First-principles data

formula & symmetry & system & method & result \\
\hline
hafnium tin selenide HfSn3Se8 & Cm & - & PBE+D3(BJ) & average distance between Se and its 3 nearest neighbours 2.720 angstrom \\
AlVSe2S2 & Pm & 1 + 1 superlattice & PBE+D3(BJ) & average distance between Se and its 3 nearest neighbours 2.530 angstrom; average distance between S and its 3 nearest neighbours 2.338 angstrom \\
TaInSeS & Pmc21 & 2 + 2 superlattice & DFT-PBEsol & average distance between Se and its 3 nearest neighbours 2.569 angstrom \\